Simulation summary

* diamond-cubic Ge, Bi_Ge-O_i pair, net spin 1 μB at charge 0 and 0 μB at charge -1: HISS (remark: one charge is never the lowest (negative U); the pair isn't bound at some charges; such values missed their lab check) vertical optical transition energy for electron ionization at q = -1 0.75 eV, photon energy of vertical emission on hole capture at charge -1, if radiative 0.31 eV
* outward migration of hydrogen at the Si/Ti-terminated (210) surface of TiSi, axes b < c < a, the most weakly bound atom of an adsorbed layer of 10.3 H atoms/nm² (10 per cell), with the others left on the surface, from its most stable site 2.15 to 4.3 Å deep to that up to 2.15 Å deep, no tunneling: rev-vdW-DF2 + harmonic transition-state theory (remark: not checked against measurements; the saddle leads to a state with another adatom moved) log10 of the rate coefficient in 1/s at 200 °C 4.7, log10 of the rate coefficient in 1/s at 300 °C 6.2, log10 of the rate coefficient in 1/s at 400 °C 7.3
* surface reaction SiClI3_ads → SiI3_ads + Cl_ads on NiSi(010) terminated by both Ni and Si atoms (axis convention b < a < c): optB88-vdW//rev-vdW-DF2 (remark: the same calculation in rev-vdW-DF2 missed its lab check; it probably has a faster way to split; only an estimate, as no saddle converged; a reactant or product has no intact minimum) transition-state energy relative to the gas-phase reactant -1.55 eV
* Ru(0001), with a quarter layer of O in hcp hollows (2×2), surface Ru atom (bonded to O and 9 Ru, and to S of the adsorbate; 1.1 Å below the adsorbate-free surface's top heavy atom; one of 3 alike) beside adsorbed atomic S, coverage 0.99 per nm²: r2SCAN ΔSCF on r2SCAN+rVV10 geometries Ru 3d5/2 BE (vs. EF, one-point calibration to experiment) 280.21 eV, Ru 3d5/2 CLS relative to the substrate component 0.22 eV, initial-state term of ΔEB(Ru 3d5/2) relative to the substrate line 0.22 eV, final-state contribution to the Ru 3d5/2 core-level shift relative to the substrate peak 0.00 eV
* cuprite (Cu2O), N_i center, in the growth that favours it most, with chemical potentials relative to the elements of -1.03 eV for N: r2SCAN with HSE06 band edges (remark: a lower state may be missing; the defect may not keep this charge in a larger cell; not checked against measurements) defect formation energy at the valence band maximum (q = +2) 3.95 eV
* SiH4(ads) → SiH3(ads) + H(ads) on NbSi2(10-12) (Si termination, Br precoverage 6.5 nm⁻²), 1.53 nm² cell: rev-vdW-DF2 (remark: this method missed its lab check on clean surfaces' barriers; the surface itself rearranges) forward activation barrier from the adsorbed reactant 0.61 eV, reverse barrier referenced to the products adsorbed separately 0.85 eV, transition-state energy relative to the gas-phase reactant 0.40 eV
* rutile TiO2 (space group P42/mnm), Cr_Ti center, net spin 1 μB at charge +1 and 2 μB at charge 0: HSE06 (remark: depends on the cell's size; such values missed their lab check) emission bandwidth at 0 K for electron capture by a center of charge +1 0.50 eV
* one Ga atom on free-standing monolayer 1H-MoS2 with O in place of both S atoms of one column: r2SCAN+rVV10 (remark: this method missed its lab check) binding energy at the most stable site, relative to the free atom (positive = bound) 1.88 eV, transition-state energy relative to the isolated atom, for passage through the sheet 3.08 eV, E_f at the lowest-energy site (μ_Ga = bulk Ga) 1.15 eV, ΔETS for passing through the sheet (ref. bulk Ga) 6.11 eV, energy of the most strongly bound site measured from the adatom state on the pristine sheet -0.46 eV, energy of the penetration transition state referenced to the adatom on the pristine sheet 4.49 eV
* monoclinic ZrO2 (space group P21/c), Hf_Zr-Ti_Zr pair, charge -1, spin 1/2, about C1 symmetry, nucleus: O with 1 Ti at 2.03 Å and 2 Zr at 2.04 to 2.11 Å, 2.03 Å from the atom with the most spin: DD-PBE0 on HSE06 geometries ¹⁷O hyperfine coupling (Axx + Ayy + Azz)/3 4.36 MHz, axial component of the ¹⁷O hyperfine tensor, (A∥ − A_iso)/2 -1.77 MHz, e²qQ/h for ¹⁷O -1.13 MHz, site spin magnetisation (Voronoi-cell integration) 0.013 electrons
* clean (-111) face of HfO2 in the monoclinic phase, surface Hf atom (bonded to 6 O, and to Br of the adsorbate; 1.3 Å below the adsorbate-free surface's top heavy atom; one of 4 alike) beside reacted SiBr4 (split into Br3Si (on Hf and O) and Br (on Hf)), coverage 0.76 per nm²: PBEsol ΔSCF on r2SCAN+rVV10 geometries (remark: its lab check passed, but had no case like this; other products may be lower; less sure for a transition metal in a compound) Hf 4f7/2 CLS relative to the substrate component 0.00 eV
* Si–N bond cleavage by H3PO4 at SiF2-NH in the SiF2NH(SiH2NH)3 ring (silicon nitride cluster model) in aqueous solution, 3 further explicit waters, etchant at 1 mol/L, an alternative to the lowest path found, associative path: r2SCAN-D4/SMD//B3LYP-D4 (remark: this method missed its lab check; ωB97M-V's Si-N barriers are far below those from measured etch rates) maximum Gibbs energy rise from the reactants or any minimum to a later transition state at 25 °C 41.6 kJ/mol
* amorphous GaZnO_x (Ga/Zn = 5/1), O atom (bonded to 3 Ga; 3.69 Å from the defect) at interstitial H (charge -1; as H on metal; nearest metals Zn at 1.6 Å, Ga at 1.8 Å, Ga at 2.7 Å, Ga at 2.8 Å and Ga at 2.8 Å): r2SCAN (remark: not checked against measurements; a learned potential made the glass; usually not the lowest form at this charge; without the cell's charged background, about 0.2 eV higher per unit of positive charge; with the core hole its sign may differ) O 1s binding energy shift without final-state effects, relative to the O average in the defect-free film -0.11 eV, initial-state chemical shift of the O 1s XPS binding energy from the same atom's defect-free value -0.12 eV
* HfO2 (polar orthorhombic Pca2₁) doped with La on 12.5% of the cation sublattice and charge-balanced by vacancies on 3.12% of O sites, clamped to the polar phase's (111) plane at +2% biaxial strain, in its own lowest orientation, one quasi-random Hf28La4O62 cell: PBEsol (remark: not checked against measurements; the best-oriented polar phase is strongly distorted) energy relative to the monoclinic film -4.3 meV per formula unit
* amorphous GaZnO_x (Ga/Zn = 1/2), O vacancy holding one H (charge 0; as H on metal; the missing O was bonded to 2 Ga and 1 Zn; nearest metals Ga at 1.7 Å, Ga at 2.0 Å, Zn at 2.1 Å, Zn at 2.5 Å and Zn at 3.4 Å): LAK on r2SCAN geometries (remark: not checked against measurements; a learned potential made the glass; this form is never the stable one in HSE06) standard deviation σ of the entire In, Ga and H hyperfine pattern in ESR 89.7 mT, standard deviation of the full EPR spectrum due to In, Ga and H hyperfine splittings excluding the largest-contributing nucleus 12.0 mT, participation ratio (PR) of the spin density as a fraction of a roughly 160-atom cell 0.045
* reaction Al(CH3)2Cl* → Al(CH3)Cl* + CH3* on Al-terminated RuAl(100) precovered with 2.5 acac per nm², 1.61 nm² cell, acac: acetylacetonate: rev-vdW-DF2 (remark: this method missed its lab check on clean surfaces' barriers; the saddle has no imaginary mode on a rigid slab) forward activation barrier from the adsorbed reactant 1.04 eV
* (101) face of α-cristobalite (SiO2) bearing 4.9 single silanols (≡Si–OH) per square nanometre, reaction O-SiHMe2* + NH3 → O-SiMe2(NH2)* + H2 (co-reactant's ligand exchange; following O-H* + SiH2Me2 → O-SiHMe2* + H2; the grafted Si is bonded to one O of the surface), 1.63 nm² cell: HSE06-D3(BJ)//r2SCAN+rVV10 (remark: r2SCAN+rVV10 missed its lab check on barriers) forward barrier from the adsorbed state 1.45 eV, relative energy of the TS (separated reactants = 0) 0.71 eV, E(TS) − E(adsorbed products) 1.63 eV
* La_Si defect near the polar-face SiO2/4H-SiC interface, 3.0 Å into the amorphous SiO2 from interface 2, the C face, (000-1), of 4H-SiC against SiO2, at a site bonded to 1 C + 3 O: HSE06 (remark: one site in one model; includes a wider rearrangement of the stack; not converged with the cell's size; this method missed its lab check; includes rebonding) ΔQ between the relaxed geometries of charge states +1 and -1 8.3 amu^½ Å
* amorphous In2O3, In atom (bonded to 4 O; to 5 O without the defect; 2.51 Å from the defect) at an O vacancy (charge +2; the missing O was bonded to 4 In; nearest metals In at 2.3 Å, In at 2.5 Å, In at 2.5 Å, In at 2.7 Å and In at 3.7 Å): r2SCAN (remark: not checked against measurements; a learned potential made the glass; without the cell's charged background, about 0.2 eV higher per unit of positive charge; with the core hole its sign may differ) In 1s binding energy shift without final-state effects, relative to the In average in the defect-free film 0.03 eV, initial-state chemical shift of the In 1s XPS binding energy from the same atom's defect-free value 0.32 eV
* an O vacancy near the interface of HfO2 on GaN(0001), 1.9 Å into the amorphous HfO2 from interface 2, the N face, (000-1), of GaN against HfO2, at a site bonded to 2 Hf: HISS (remark: one site in one model; one charge is only metastable; the glass itself may hold the carrier; the same calculation in HSE06 missed its lab check) energy of the -1/-2 transition level relative to the valence-band edge of GaN 4.29 eV
* amorphous Al2O3 with 7.2 OH per nm², Zr atom (bonded to 3 N and 5 C) of intact adsorbed ZrCp(NMe2)3, coverage 0.45 per nm²: r2SCAN ΔSCF on r2SCAN+rVV10 geometries (remark: its lab check passed, but had no case like this; one small patch, and a learned potential made the glass; the surface is metastable, as it has a lower form; its calibration, in a metal, may not carry over; at best metastable, as a reacted form is lower; a bond of the surface opens; less sure for a transition metal in a compound) Zr 3d5/2 core-level binding energy (CLBE, from the surface's pre-adsorption vacuum level, aligned to one measured peak) 186.37 eV
* ZnF2(110) with one added ZnF2 unit, reaction Zn(PMe3)* + 2 F* → ZnF2(PMe3)(g) at the added Zn atom (originally bonded to 5 F), 1.65 nm² cell: HSE06-D3(BJ)//r2SCAN+rVV10 (remark: not checked against measurements; a state may be metastable) energy to desorb the etch product 3.07 eV
* wurtzite GaN, Al_Ga-N_i pair, charge +3, C3v symmetry, local vibrational mode: the 2nd highest of 6, 2-fold degenerate: RPBE at r2SCAN's lattice (remark: may lie within the host's longitudinal optical band) vibrational wavenumber in the harmonic approximation using a cell with 72 sites and a single k point 773 1/cm
* the gas-phase protolysis Co(Me-amd)2 + HCOOH → Co(Me-amd)(HCOO) + HMe-amd, HMe-amd: N,N'-dimethylacetamidine, Me-amd: N,N'-dimethylacetamidinate: r2SCAN-D4//ωB97X-D3(BJ) (remark: the same calculation in ωB97M-V missed its lab check on transition metals' reaction enthalpies) enthalpy change of the reaction at 298 K -25.3 kJ/mol
* amorphous Ga2O3, Ga atom (bonded to 4 O at 1.82 to 1.88 Å), defect-free, quenched sample 7: r2SCAN with semicore states (remark: such values missed their lab check; a learned potential made the glass) ⁷¹Ga NMR quadrupolar coupling parameter C_Q 33.4 MHz
* aqueous oxidation of the Si-H bond in SiH3-H by H2O2 with NH3, 3 further explicit waters, etchant at 1 mol/L, its parts already together, multistep oxidation: ωB97M-V/SMD//B3LYP-D4 (remark: this method missed its lab check) electronic part (gas phase) of the Gibbs activation barrier at 25 °C 96.5 kJ/mol, continuum solvation component of the Gibbs free energy barrier at 25 °C -34.1 kJ/mol, ZPE correction to the activation free energy at 25 °C 6.8 kJ/mol, thermal enthalpy term in the activation free energy at 25 °C -2.0 kJ/mol, ΔG‡ − ΔH‡ at 25 °C (entropic term, −TΔS‡) 44.8 kJ/mol
* reaction Rh(CH2CHCHCH2)(Cp)* → Rh(CH2CHCCH2)(Cp)* + H* on Rh(111) precovered with 7.6 CO per nm², 1.57 nm² cell: harmonic transition-state theory on RPBE//rev-vdW-DF2 (remark: may be too fast, as any rise to the separated fragments isn't counted) log10 γ (reaction probability per gas-phase collision with the surface, no blocking by the layer, 300 °C) -29.4
* amorphous InGaO_x (In/Ga = 3/1), O atom (bonded to 3 In; 2.80 Å from the defect) at interstitial H (charge -1; as H on metal; nearest metals In at 1.8 Å, In at 2.1 Å, In at 2.8 Å, In at 2.9 Å and In at 3.5 Å): r2SCAN (remark: not checked against measurements; a learned potential made the glass; usually not the lowest form at this charge; without the cell's charged background, about 0.2 eV higher per unit of positive charge; with the core hole its sign may differ) O 1s binding energy shift without final-state effects, relative to the O average in the defect-free film -0.13 eV, initial-state chemical shift of the O 1s XPS binding energy from the same atom's defect-free value 0.19 eV
* aqueous Si-O bond cleavage of Si(OH)3-OAl(OH)3⁻ (Al silicate cluster model) by OH⁻, 3 further explicit waters, etchant at 1 mol/L, associative path: ωB97M-V/C-PCM//B3LYP-D4 (remark: this method missed its lab check; the change with temperature is unreliable; continuum solvation is poor at so high a charge; the metal has fewer neighbors than in many solids, so may react far more easily than its film; the metal may hold too few waters; forms with a further bridge, which can be much lower, were left out) lg(k/s⁻¹) per bond from Eyring theory at 80 °C and c(etchant) = 1 mol/L 0.6
* amorphous InZnO_x (In/Zn = 1/2), O atom (bonded to 1 In and 2 Zn; to 1 In and 3 Zn without the defect; 2.19 Å from the defect) at an O vacancy (charge 0; the missing O was bonded to 1 In and 3 Zn; nearest metals Zn at 1.7 Å, Zn at 1.8 Å, In at 2.2 Å, Zn at 2.7 Å and In at 3.0 Å): LAK on r2SCAN geometries (remark: such values missed their lab check; a learned potential made the glass; it may ionize in a larger cell; includes a lasting rearrangement of the glass) ¹⁷O NMR quadrupolar coupling parameter C_Q 3.81 MHz
* Mn substituting for Ti at the (101) twin boundary in C54 TiSi2, 1.24 solute atoms per nm², with a the shortest axis and c the longest: PBEsol + Landauer transport (remark: the same calculation in r2SCAN missed its lab check on pure metals' clean boundaries; what a magnetic solute adds depends strongly on the functional; the functionals differ on the solute's moment; may not be converged; its magnetic state is unsure) solute contribution to the specific grain boundary resistance 0.524 fΩ m², Sharvin-corrected specific resistance 1.49 fΩ m², average probability of electron reflection 49.0 %, Landauer conductance per unit area 0.3280 ×10¹⁵ S/m²
* cubic Si (space group Fd-3m), Ca interstitial at the 90° Shockley partial dislocation, Burgers vector 1/6⟨112⟩, line along ⟨110⟩, glide plane (111), core structure: glide set, with the single-period reconstruction, one defect per 15.4 Å of line: dielectric-dependent r2SCAN hybrid on r2SCAN geometries (remark: the same calculation in r2SCAN missed its lab check; the clean core has a lower form, which was corrected for) dislocation binding energy of the defect with charge +2, positive if attractive 2.11 eV
* h-BN (space group P63/mmc), Mg on B's site next to a vacancy of N, at the measured lattice, charge +1, spin 1/2, about Cs symmetry, nucleus: N with 3 B at 1.44 to 1.45 Å, 2.45 Å from the atom with the most spin, mean of 2 alike: r2SCAN on HSE06 geometries ¹⁴N nuclear quadrupole coupling constant 0.25 MHz, site spin magnetisation (Voronoi-cell integration) 0.029 electrons